Computed values

Within r²SCAN, an O atom (bonded to 3 Ga; 2.57 Å from the defect) at an O vacancy (charge +2; the missing O was bonded to 2 Ga and 2 Zn; nearest metals Zn at 2.1 Å, Ga at 2.3 Å, Ga at 2.4 Å, Zn at 2.4 Å and Ga at 2.9 Å) in reduced-density amorphous InGaZnO4 (ρ = 5.53 g cm⁻³) (remark: such values missed their lab check; a learned potential made the glass) is found to have a ¹⁷O quadrupolar coupling constant C_Q of 6.40 MHz and a η (EFG) of 0.26. Within r²SCAN, an O atom (neighbours Ga at 1.85 Å (which has 4 O), Ga at 1.96 Å (4 O), Ga at 2.07 Å (5 O); 2.6 Å from the defect) at an O vacancy (charge +1; the missing O was bonded to 3 Ga; nearest metals Ga at 1.7 Å, Ga at 2.3 Å, Ga at 3.1 Å, Ga at 3.3 Å and Ga at 3.6 Å) in Ga2O3 (amorphous) (remark: a learned potential made the glass; this form is never the stable one in HSE06) is found to have a s-orbital spin population in the atom's PAW sphere of 0.006 electrons and a p-electron spin moment of the atom within its PAW sphere of 0.044 electrons. A free-standing 0.48 nm thick (0001) film of hexagonal molybdenum phosphide (MoP) (#187) (3 atomic layers, both faces Mo-terminated, 300 K, current along [1-100]) was studied in PBEsol on rescaled r2SCAN geometries (remark: not checked against measurements), where its ballistic conductance per unit width at E − E_F = -0.2 eV equals 8.65 G₀/nm, its ballistic conductance per unit width at E − E_F = -0.1 eV equals 7.71 G₀/nm, its ballistic conductance per unit width at E − E_F = +0.1 eV equals 7.90 G₀/nm and its ballistic conductance per unit width at E − E_F = +0.2 eV equals 8.36 G₀/nm. A C atom (bonded to 3 H and Si; one of 3 alike) of intact adsorbed SiMe3(NMe2) on p(2×2) asymmetric-dimer reconstruction of clean Si(100) (coverage 0.85 per nm²) was studied in r2SCAN+rVV10, where its C–H bond length equals 1.09 Å, its C–Si bond length equals 1.86 Å and its z − z(top heavy atom of the adsorbate-free surface) equals 2.8 Å. the reaction Ir(MeCp)(chd)* → Ir(cyclo[C(CH2)CHCHCHCH])(chd)* + H* on Ir(111) (chd: 1,3-cyclohexadiene) was studied in harmonic transition-state theory on rev-vdW-DF2 (remark: this method missed its lab check on barriers), where its log10 of the rate constant of the forward reaction in s⁻¹ at 200 °C equals 7.7, its log10 of the rate constant of the forward reaction in s⁻¹ at 300 °C equals 8.8, its log10 of the rate constant of the forward reaction in s⁻¹ at 400 °C equals 9.5, its log10 k_b (s⁻¹ per site, unit coverages) at 300 °C equals -15.4 and its log10 γ at 300 °C, γ = reaction probability per gas-surface collision equals -0.1. H_i in a-Ga-Zn-O (Ga:Zn = 1:5) (150-atom sample no. 2) was studied in HSE (remark: a learned potential made the glass; not checked against measurements; the RPA puts such levels lower in energy), where its (+1/-1) transition level below the conduction band minimum (most stable site for each charge state, hydride only for charge -1) equals -0.35 eV and its E_CBM − ε(+1/-1), each charge state in its own ground-state site equals -0.35 eV. Within HSE, an interstitial Mg atom in zinc blende Si0.5Ge0.5 (#216) (an ordered alloy, in the lowest form on its migration path) (remark: not checked against measurements) is found to have an elastic dipole P at charge +2, Fermi level at the valence band maximum, with P_ij = P δ_ij (positive for expansion of the host) of 8.6 eV. gaseous CH2SiH3 (name: silylmethyl radical) was studied in binary-encounter-Bethe (BEB) theory on Hartree-Fock orbitals with an ωB97M-V threshold (remark: not checked against measurements), where its electron-impact TICS at 10 eV equals 0.0586 Å², its electron-impact TICS at 12 eV equals 0.232 Å², its electron-impact TICS at 15 eV equals 0.970 Å², its electron-impact TICS at 20 eV equals 2.68 Å², its electron-impact TICS at 30 eV equals 5.10 Å² and its electron-impact TICS at 50 eV equals 6.79 Å². Within r²SCAN, a free-standing 1.07 nm thick (111) film of cubic Ni-Al compound NiAl (#221) (13 atomic layers, both faces Al-terminated, with 7.1 F atoms/nm² adsorbed in an ordered layer on the top face) is found to have a perpendicular offset Δz of F above the highest-lying atom of the film of 1.64 Å and a closest contact distance from adsorbed fluorine to any aluminum atom of 1.64 Å. an M-phase (P21/c) ZrO2 (100) film with 6 layers of metal ions and vacuum on both sides (with 2 HF taken up on each face per 28 Å² cell) was studied in r2SCAN on r2SCAN+rVV10 geometries (remark: not checked against measurements), where its specific surface energy (mean of both faces, relative to the crystal and free HF at 0 K) equals -0.82 J/m², its relative energy ΔE taking the bulk m-phase (P21/c) and isolated HF at 0 K as zero equals -237.6 meV per cation and its ΔE_ads per HF vs. the bare slab (exothermic if negative) equals -2.209 eV. Mg/Ta co-substituted Pca2₁ HfO2 (Mg on 6.25% of cation sites, Ta on 12.5% of cation sites) (stress-free, one quasi-random Hf26Ta4Mg2O64 cell) was studied in r2SCAN+rVV10 (remark: not checked against measurements), where its B_VRH equals 211 GPa and its arithmetic mean of the Voigt and Reuss shear moduli equals 114 GPa. a slab model of the tetragonal HfO2 (100) surface (P42/nmc, free-standing, 8 cation layers) (indexed on a 3.6 × 3.6 × 5.2 Å cell, at -3% biaxial strain, bare) was studied in r2SCAN+rVV10 (remark: not checked against measurements; the film left that phase as it relaxed, and what it became depends on the search), where its average Bader charge on the cations of cation plane 1, counting inwards from the surface (mean of the two sides) equals 2.60 e, its average Bader charge on the cations of cation plane 2, counting inwards from the surface (mean of the two sides) equals 2.65 e, its average Bader charge on the cations of cation plane 3, counting inwards from the surface (mean of the two sides) equals 2.66 e and its average Bader charge on the cations of cation plane 4, counting inwards from the surface (mean of the two sides) equals 2.66 e. Within HSE06 ΔSCF on r2SCAN+rVV10 geometries, a Si atom (in a molecule with no bond to the surface; bonded to O and 3 C) of intact adsorbed SiMe3(OMe) on (101) surface of α-cristobalite SiO2 with a single-silanol density of 4.9 nm⁻² (coverage 0.61 per nm²) (remark: not checked against measurements) is found to have a core-level Si 2p3/2 binding-energy shift (relative to Si bonded to O and 3 C in gaseous SiMe3(OMe)) of 0.17 eV. A substitutional Fe impurity at the Ti site in rutile TiO2 (#136) (charge +2, spin 2, about Cs symmetry, nucleus: O with 1 Fe at 1.85 Å and 2 Ti at 1.97 to 1.99 Å, 1.85 Å from the atom with the most spin) was studied in r2SCAN on HSE06 geometries, where its ¹⁷O quadrupolar coupling constant C_Q equals -5.54 MHz and its spin density integrated over the atom's Voronoi cell equals 0.019 electrons. Within B2GP-PLYP-D3(BJ)//ωB97X-D3(BJ), gaseous CoF(CO)3 (name: tricarbonylfluorocobalt) (remark: not checked against measurements; a ground state's spin is unsure; spin-contaminated) is found to have a VIE of 9.12 eV, an AIE of 8.48 eV and an adiabatic electron affinity (AEA) of 1.38 eV. Within r2SCAN + one-dimensional multiphonon theory with HSE06 coupling, a substitutional F impurity at the N site in wurtzite GaN (#186) (net spin 1 μB at charge +1 and 0 μB at charge 0) (remark: one charge is never the lowest (negative U); such values missed their lab check badly, and real capture can be far faster) is found to have a σ_p(T = 300 K) for direct multiphonon capture of a hole at a defect of charge 0 of 1.9e-17 cm². Within r²SCAN, an In atom (bonded to 6 O at 2.10 to 2.36 Å) in amorphous indium-zinc oxide (5:1 In:Zn) (defect-free, quenched sample 1) (remark: such values missed their lab check, which had only other elements; a learned potential made the glass) is found to have a ¹¹⁵In quadrupole coupling C_Q (eQV_zz/h) of 191 MHz and a η (EFG) of 0.54. Within r2SCAN-D4//ωB97X-D3(BJ), the gas-phase ion-pair formation e⁻ + AsH2(SiMe3) → AsH(SiMe3)⁺ (rearranged) + H⁻ + e⁻ (remark: not checked against measurements) is found to have a 0 K thermochemical threshold energy of 9.77 eV. An interstitial Ag atom in α-Al2O3 was studied in r²SCAN (remark: the spin is unsure; a lower state may be missing; the guest may have taken a host atom's site), where its unpaired electron count at charge +4 equals 1, its unpaired electron count at charge +3 equals 2, its unpaired electron count at charge +2 equals 1, its unpaired electron count at charge +1 equals 0.0, its Ag local moment for q = +4 (PAW sphere) equals 0.32 μB and its Ag local moment for q = +3 (PAW sphere) equals 0.77 μB. Within r2SCAN+rVV10 with HSE06 band edges, an interstitial As atom in cubic aluminum antimonide (AlSb) (#216) (remark: a lower state may be missing; a charge may not be stable) is found to have a zero-phonon line energy E_ZPL for capture of an electron by the defect with charge 0 of 0.98 eV, a reorganisation energy λ for electron capture by a centre of charge 0 of 0.15 eV, a mean energy of the phonons coupled to electron capture by a center of charge 0 of 32 meV, a HR factor S, lower limit (e⁻ capture, charge state 0) of 4.7, a classical NMP barrier (e⁻ capture, initial charge state 0) of 1.14 eV and a luminescence band width at 300 K for capture of an electron by the defect with charge 0 of 0.22 eV. Pbcn-phase Hf0.5Zr0.5O2 with Sc and Nb substituting 12.5% and 12.5% of the cations, respectively (stress-free, one quasi-random Hf12Zr12Sc4Nb4O64 cell) was studied in HSE06 on r2SCAN+rVV10 geometries (remark: not checked against measurements), where its highest occupied level relative to that of the polar Pca2_1 phase, aligned at the anions equals -0.36 eV and its CBM relative to the polar Pca21 phase's CBM, anion-aligned equals 0.25 eV. Within rev-vdW-DF2, Ti(N(CH3)2)2(C2H5)Cl adsorbed on Al-terminated γ-TiAl(110) is found to have a net Bader charge of the adsorbate of -1.55 e, a work function change upon adsorption at one adsorbate per 1.83 nm² of -0.47 eV and a highest harmonic vibrational frequency of the adsorbate of 3058 cm^-1. Within HSE06 + transition-state theory with a kT/h prefactor, a regular O atom near the interface of amorphous HfO2 on amorphous In2O3 (2.0 Å into the amorphous HfO2 from interface 1, total charge +1, reaction: O-H → H on another O, sought towards the channel's middle) (remark: one path at one site in one model; an end point may not be fully relaxed; not checked against measurements) is found to have a log₁₀ of the forward reaction rate (s⁻¹) including zero-point energy at 125 °C of 10.8, a log₁₀ of the forward reaction rate (s⁻¹) including zero-point energy at 400 °C of 11.9, a log10(k_rev/s⁻¹) with zero-point energy correction at 125 °C of -4.0 and a log10(k_rev/s⁻¹) with zero-point energy correction at 400 °C of 3.2. Within scalar-relativistic r2SCAN, an isolated neutral P–S atom pair (lowest electronic state found, spin-unrestricted) is found to have an expectation value of S² at a separation of 0.4 Å of 3.76, an expectation value of S² at a separation of 0.45 Å of 3.76, an expectation value of S² at a separation of 0.5 Å of 3.76, an expectation value of S² at a separation of 0.6 Å of 0.75, an expectation value of S² at a separation of 0.7 Å of 0.75 and an expectation value of S² at a separation of 0.8 Å of 0.75.